* Mg2FeTi3N6 (P21/m), (100) facet: DFT-r2SCAN r2SCAN-calculated hydrogen adsorption energy ΔE_H -0.44 eV, energy of adsorption of OH (r²SCAN meta-GGA) 0.00 eV, ΔE(H*) − ΔE(OH*) computed with r2SCAN -0.44 eV